{"formula": "vacant Si site near the interface between a SiO2 overlayer and Si0.75Ge0.25(110) constrained to the in-plane lattice of Si", "case": "8.7 Å into Si0.75Ge0.25 from interface 1, site bonded to 3 Ge + 1 Si, E_F at the Si0.75Ge0.25 VBM, against Si", "xc": "HISS", "remark": "one site in one model; not converged with the cell's size; not checked against measurements", "E_f (q = +1) [eV]": 3.83}